When vanadium substituting for zirconium in Ba2ZrTiO6 in Fm-3m, #225 (1 of 4 replaced) is calculated with PBE0, the calculated gap between filled and empty levels is 3.286 eV, the net spin moment of the cell is 1 μB and the largest spin moment on one atom is 0.719 μB.